Calculated properties

Crystal; Space group; Case; Method; Electron affinity [eV]
CdO; I4/m; (110) surface, 12.8 Å film; HISS; 4.15